Within optB88-vdW//rev-vdW-DF2, the elementary reaction HfBr$_{4}$(ads) + SiCl$_{3}$(ads) → HfBr$_{3}$(ads) + SiBrCl$_{3}$(ads) on the Si-terminated (210) surface of HfSi in the b < c < a setting (remark: the same calculation in rev-vdW-DF2 missed its lab check; only an estimate, as no saddle converged; the top lies below the separated reactants or products) is found to have a ΔE‡ from the separately adsorbed reactants of 1.65 eV.
the reaction Ir(CH2CHCHCH2)(Cp)* + O* → Ir(cyclo[CCHCHCHCH])(CH2CHCHCH2)* + OH* on Ir(100) was studied in r2SCAN+rVV10//rev-vdW-DF2 (remark: the same calculation in rev-vdW-DF2 missed its lab check), where its ΔE‡ from the separately adsorbed reactants equals 0.14 eV.
the reaction cyclo[C(O)CCH2CHCHCCHCH]* + O* → cyclo[C(O)CCHCHCHCCHCH]* + OH* on Rh(100) was studied in optB88-vdW//rev-vdW-DF2 (remark: the same calculation in rev-vdW-DF2 missed its lab check), where its ΔE‡ from the separately adsorbed reactants equals 0.99 eV.
Within RPBE//rev-vdW-DF2, the reaction MoO$_{2}$Cl$_{2}$* + SiI$_{3}$* → MoO$_{2}$Cl* + SiClI$_{3}$* on Mo/Si-terminated tetragonal MoSi$_{2}$(110) is found to have a ΔE‡ from the separately adsorbed reactants of 1.10 eV.
Within RPBE//rev-vdW-DF2, fluorine-assisted abstraction N$_{2}$H$_{4}$* + F* → NH$_{2}$NH* + HF* on Mo(321) precovered with 10.8 F per nm² (A = 1.11 nm²) (remark: the layer rearranges into a higher form than its reference, and a lower one may exist) is found to have a ΔE‡ from the separately adsorbed reactants of 0.98 eV.
the reaction NiCp(NO)* + H* → Ni(NO)* + CpH* on Ni-terminated δ-Ni2Si(100) (axes b < a < c) precovered with 7.6 H per nm² (A = 1.05 nm²) was studied in r2SCAN+rVV10//rev-vdW-DF2 (remark: the same calculation in rev-vdW-DF2 missed its lab check on clean surfaces' barriers; the layer rearranges into a higher form than its reference, and a lower one may exist; the surface itself rearranges; the barrier may be too low, as DFT didn't follow the whole path; DFT didn't follow the whole path), where its ΔE‡ from the separately adsorbed reactants equals 0.79 eV.
Within rev-vdW-DF2, the reaction Ni(CH2CHCH2)(Cp)* + H* → Ni(CH2CHCH2)* + CpH* on Ni/Si-terminated NiSi(111) precovered with 2.6 H per nm² (A = 1.16 nm²) (remark: this method missed its lab check on clean surfaces' barriers; the layer rearranges into a higher form than its reference, and a lower one may exist; DFT didn't follow the whole path) is found to have a ΔE‡ from the separately adsorbed reactants of 0.91 eV.
Within RPBE//rev-vdW-DF2, the reaction Hf(NH)F* + H* → Hf(NH)* + HF* on the Hf/N-terminated HfN(100) surface (remark: freeing the products takes more than this barrier; the path's real top is probably higher; a lower minimum lies just before the saddle; only an estimate, as no saddle converged; a reactant or product has no intact minimum) is found to have a ΔE‡ from the separately adsorbed reactants of 2.97 eV.